Calculations on one Hf atom filling a monovacancy 3.7 Å beneath the Cu(110) surface with rev-vdW-DF2 (remark: this method missed its lab check on pure metals) yield a Hf_Cu defect formation energy with chemical potentials from solid Hf and solid Cu of 0.30 eV.
With RPBE on rescaled rev-vdW-DF2 geometries, we obtain for Al in place of one Ir atom in the top plane of the Ir(100) surface (remark: the same calculation in rev-vdW-DF2 missed its lab check on pure metals; the real surface reconstructs, unlike this one) an Al_Ir defect formation energy with chemical potentials from solid Al and solid Ir of -1.63 eV and an E$_{seg}$ (vs. equivalent site 3.8 Å deep, negative when this site is preferred) of -0.32 eV.
With RPBE on rescaled rev-vdW-DF2 geometries, we obtain for Hf_Si in NbSi$_2$(10$\bar{1}$2) (Si termination, depth 4.1 Å) (remark: the same calculation in rev-vdW-DF2 missed its lab check on pure metals) a Hf_Si defect formation energy with chemical potentials from solid Hf and solid Si of 1.51 eV.
With r2SCAN+rVV10 on rescaled rev-vdW-DF2 geometries, we obtain for stepped Rh(211) with one top-plane Rh atom replaced by Ag (remark: the same calculation in rev-vdW-DF2 missed its lab check on pure metals; the slab may have a lower magnetic state) an Ag_Rh defect formation energy with chemical potentials from solid Ag and solid Rh of -0.41 eV and an E$_{seg}$ (vs. equivalent site 4.5 Å deep, negative when this site is preferred) of -1.59 eV.
With rev-vdW-DF2, we obtain for Hf in place of one Mo atom 1.2 Å below the Si-terminated hexagonal MoSi2(10-11) surface (remark: this method missed its lab check on pure metals) a Hf_Mo defect formation energy with chemical potentials from solid Hf and solid Mo of -0.21 eV and an E$_{seg}$ (vs. equivalent site 4.6 Å deep, negative when this site is preferred) of -0.37 eV.
With r2SCAN+rVV10 on rescaled rev-vdW-DF2 geometries, we obtain for Mo in place of one Co atom in the top plane of the ferromagnetic Co(0001) surface (remark: the same calculation in rev-vdW-DF2 missed its lab check on pure metals) a Mo-on-Co substitutional formation energy E$_{form}$ with chemical potentials from the elemental solids (Co ferromagnetic) of 1.37 eV and an E$_{seg}$ (vs. equivalent site 4.0 Å deep, negative when this site is preferred) of 0.15 eV.
With BEEF-vdW on rescaled rev-vdW-DF2 geometries, we obtain for Ge in place of one Si atom 3.1 Å below the Si-terminated PtSi(011) surface (axes b < a < c) (remark: the same calculation in rev-vdW-DF2 missed its lab check on pure metals) a Ge_Si defect formation energy with chemical potentials from solid Ge and solid Si of 0.55 eV and an E$_{seg}$ (vs. equivalent site 5.1 Å deep, negative when this site is preferred) of 0.09 eV.
With rev-vdW-DF2, we obtain for Mo in place of one Ir atom 0.8 Å below the Si-terminated IrSi(011) surface (axes b < a < c) (remark: this method missed its lab check on pure metals) a Mo_Ir defect formation energy with chemical potentials from solid Mo and solid Ir of 1.47 eV and an E$_{seg}$ (vs. equivalent site 3.5 Å deep, negative when this site is preferred) of 0.19 eV.
Calculations on one nitrogen atom replacing aluminum in the outermost plane of the aluminum-terminated (110) face of gamma-TiAl (indexed on the four-atom unit cell, N moves off-site on relaxation) with rev-vdW-DF2 (remark: this method missed its lab check on pure metals) yield a substitutional impurity formation energy (μ_N set by gaseous NH$_3$ minus 3/2 H$_2$, μ_Al by bulk solid Al) of 0.32 eV and an E$_{seg}$ (vs. equivalent site 5.5 Å deep, negative when this site is preferred) of -0.37 eV.
With RPBE on rescaled rev-vdW-DF2 geometries, we obtain for a single Cu-for-Zr substitution 4.3 Å under the terminating Si plane of ZrSi$_2$(021) (axes c < a < b, Cu relaxes off the site) (remark: the same calculation in rev-vdW-DF2 missed its lab check on pure metals) a Cu_Zr defect formation energy with chemical potentials from solid Cu and solid Zr of 3.98 eV and an E$_{seg}$ (vs. equivalent site 4.6 Å deep, negative when this site is preferred) of 0.24 eV.
Calculations on Ge_Si in δ-Ni$_2$Si(100) (Ni termination, depth 3.5 Å) (indexed with b < a < c) with RPBE on rescaled rev-vdW-DF2 geometries (remark: the same calculation in rev-vdW-DF2 missed its lab check on pure metals; the clean slab may be magnetic) yield a Ge_Si defect formation energy with chemical potentials from solid Ge and solid Si of 0.79 eV.
Calculations on stepped Mo(321) with one Mo atom at a depth of 2.3 Å replaced by Ag with RPBE on rescaled rev-vdW-DF2 geometries (remark: the same calculation in rev-vdW-DF2 missed its lab check on pure metals) yield an Ag_Mo defect formation energy with chemical potentials from solid Ag and solid Mo of 2.23 eV and an E$_{seg}$ (vs. equivalent site 4.0 Å deep, negative when this site is preferred) of 0.31 eV.
With r2SCAN+rVV10 on rescaled rev-vdW-DF2 geometries, we obtain for substitutional Ta at the Al site 4.3 Å below the Al/Rh-terminated RhAl(110) surface (remark: the same calculation in rev-vdW-DF2 missed its lab check on pure metals) a Ta_Al defect formation energy with chemical potentials from solid Ta and solid Al of 1.65 eV.
With rev-vdW-DF2, we obtain for H in place of one Si atom 0.6 Å below the Co/Si-terminated CoSi(100) surface (H sits at the side of the vacancy, whose formation is included) (remark: this method missed its lab check on pure metals; the clean slab may be magnetic) a substitution energy (H taken from gaseous ½ H2, Si returned to solid Si) of 1.94 eV.
With BEEF-vdW on rescaled rev-vdW-DF2 geometries, we obtain for C_Al in Al$_3$Ta(110) (Al termination, depth 5.3 Å) (C moves off-site on relaxation) (remark: the same calculation in rev-vdW-DF2 missed its lab check on pure metals) a substitution energy of C for Al (C referenced to gas-phase CH$_4$ minus 2 H$_2$, Al to solid Al) of 4.06 eV.
With RPBE on rescaled rev-vdW-DF2 geometries, we obtain for the NiSi(111) slab with one P atom substituted at the Si site 4.9 Å below its Ni/Si-terminated surface (indexed with b < a < c) (remark: the same calculation in rev-vdW-DF2 missed its lab check on pure metals) a substitutional impurity formation energy (μ_P set by gaseous PH$_3$ minus 3/2 H$_2$, μ_Si by bulk solid Si) of 0.33 eV.
With RPBE on rescaled rev-vdW-DF2 geometries, we obtain for I-substituted C54-TiSi$_2$(111) (Si-terminated, one Si → I, site depth 0.6 Å) (a < b < c setting, I relaxes off-site) (remark: the same calculation in rev-vdW-DF2 missed its lab check on pure metals; the clean surface is partly reconstructed) a ΔE for host + HI(g) → host with I replacing one Si + ½ H$_2$(g) + Si(s) of -0.30 eV and an E$_{seg}$ (vs. equivalent site 4.4 Å deep, negative when this site is preferred) of -3.51 eV.
Calculations on Nb in place of one W atom 2.2 Å below the W(110) surface with RPBE on rescaled rev-vdW-DF2 geometries (remark: the same calculation in rev-vdW-DF2 missed its lab check on pure metals) yield a Nb_W defect formation energy with chemical potentials from solid Nb and solid W of -0.37 eV and an E$_{seg}$ (vs. equivalent site 4.4 Å deep, negative when this site is preferred) of 0.01 eV.
With RPBE on rescaled rev-vdW-DF2 geometries, we obtain for W in place of one Mo atom 4.1 Å below the Si-terminated Mo3Si(110) surface (remark: the same calculation in rev-vdW-DF2 missed its lab check on pure metals) a W_Mo defect formation energy with chemical potentials from solid W and solid Mo of 0.35 eV.
With r2SCAN, we obtain for Nb_Ta substitutional defect in amorphous Ta$_4$N$_5$ (site average) (remark: not checked against measurements; a learned potential made the glass) a substitution energy relative to bulk Nb and bulk Ta of -0.04 eV.
With r2SCAN+rVV10 on rescaled rev-vdW-DF2 geometries, we obtain for substitutional Ga at the Si site 2.1 Å below the Ru/Si-terminated CsCl-type RuSi(110) surface (remark: the same calculation in rev-vdW-DF2 missed its lab check on pure metals) a substitutional impurity formation energy (μ_Ga set by gaseous GaH$_3$ minus 3/2 H$_2$, μ_Si by bulk solid Si) of -0.98 eV and an E$_{seg}$ (vs. equivalent site 4.2 Å deep, negative when this site is preferred) of 0.19 eV.
Calculations on a single O-for-Ta substitution 4.2 Å under the terminating Si plane of TaSi$_2$(10$\bar{1}$2) (O moves off-site on relaxation) with rev-vdW-DF2 (remark: this method missed its lab check on pure metals) yield a formation energy of substitutional O on the Ta site relative to H$_2$O(g) − H$_2$(g) and Ta(s) of 3.83 eV.
With rev-vdW-DF2, we obtain for Ti in place of one Pd atom 4.5 Å below the Pd(111) surface (remark: this method missed its lab check on pure metals) a Ti_Pd defect formation energy with chemical potentials from solid Ti and solid Pd of -3.38 eV.
With BEEF-vdW on rescaled rev-vdW-DF2 geometries, we obtain for the RuAl(110) slab with one P atom substituted at the Ru site 4.2 Å below its Al/Ru-terminated surface (remark: the same calculation in rev-vdW-DF2 missed its lab check on pure metals) a substitutional impurity formation energy (μ_P set by gaseous PH$_3$ minus 3/2 H$_2$, μ_Ru by bulk solid Ru) of 0.94 eV.
Calculations on one Mo atom filling a monovacancy 2.2 Å beneath the Ti(0001) surface with rev-vdW-DF2 (remark: this method missed its lab check on pure metals; magnetic, but relaxed without spin) yield a Mo_Ti defect formation energy with chemical potentials from solid Mo and solid Ti of 0.36 eV.
With BEEF-vdW on rescaled rev-vdW-DF2 geometries, we obtain for F in place of one N atom in the top plane of the TiN(100) surface (F moves off-site on relaxation) (remark: the same calculation in rev-vdW-DF2 missed its lab check on pure metals) a substitution energy (F taken from gaseous HF minus ½ H2, N returned to gaseous NH3 minus 3/2 H2) of 0.12 eV and an E$_{seg}$ (vs. equivalent site 4.3 Å deep, negative when this site is preferred) of -1.33 eV.
With BEEF-vdW on rescaled rev-vdW-DF2 geometries, we obtain for substitutional O at a top-layer Co site of the Co/Si-terminated CoSi$_2$(110) surface (O moves off-site on relaxation) (remark: the same calculation in rev-vdW-DF2 missed its lab check on pure metals) a ΔE$_{subst}$ with H$_2$O(g) → O + H$_2$(g) as the O source and ferromagnetic Co(s) as the Co sink of 0.20 eV and an E$_{seg}$ (vs. equivalent site 3.8 Å deep, negative when this site is preferred) of -1.72 eV.
Calculations on one Ta atom filling a monovacancy 2.4 Å beneath the Al(111) surface with BEEF-vdW on rescaled rev-vdW-DF2 geometries (remark: the same calculation in rev-vdW-DF2 missed its lab check on pure metals) yield a Ta_Al defect formation energy with chemical potentials from solid Ta and solid Al of -0.53 eV and an E$_{seg}$ (vs. equivalent site 4.7 Å deep, negative when this site is preferred) of 0.33 eV.
With r2SCAN+rVV10 on rescaled rev-vdW-DF2 geometries, we obtain for one P atom filling a monovacancy 4.6 Å beneath the Ru(10$\bar{1}$0) surface (remark: the same calculation in rev-vdW-DF2 missed its lab check on pure metals) a substitutional impurity formation energy (μ_P set by gaseous PH$_3$ minus 3/2 H$_2$, μ_Ru by bulk solid Ru) of 0.46 eV.
With BEEF-vdW on rescaled rev-vdW-DF2 geometries, we obtain for substitutional P at the Al site 2.2 Å below the Al/Ir-terminated IrAl(110) surface (remark: the same calculation in rev-vdW-DF2 missed its lab check on pure metals) a substitutional impurity formation energy (μ_P set by gaseous PH$_3$ minus 3/2 H$_2$, μ_Al by bulk solid Al) of 1.87 eV and an E$_{seg}$ (vs. equivalent site 4.4 Å deep, negative when this site is preferred) of -0.76 eV.
Calculations on substitutional Sb at the Al site 2.1 Å below the Al/Ni-terminated NiAl(110) surface with RPBE on rescaled rev-vdW-DF2 geometries (remark: the same calculation in rev-vdW-DF2 missed its lab check on pure metals) yield a substitutional impurity formation energy (μ_Sb set by gaseous SbH$_3$ minus 3/2 H$_2$, μ_Al by bulk solid Al) of 0.87 eV and an E$_{seg}$ (vs. equivalent site 4.2 Å deep, negative when this site is preferred) of -0.20 eV.
With RPBE on rescaled rev-vdW-DF2 geometries, we obtain for Br_Si in NiSi$_2$(111) (Si termination, depth 4.6 Å) (remark: the same calculation in rev-vdW-DF2 missed its lab check on pure metals) a ΔE for host + HBr(g) → host with Br replacing one Si + ½ H$_2$(g) + Si(s) of 3.71 eV.